HSE06 on r2SCAN+rVV10 geometries run on tetragonal (P42/nmc) ZrO2 with Cd on 6.25% of the cation sites and compensating vacancies on 3.12% of the O sites, stress-free, one quasi-random Zr30Cd2O62 cell (remark: not checked against measurements) finished: computed band gap (counting any defect levels) = 5.0 eV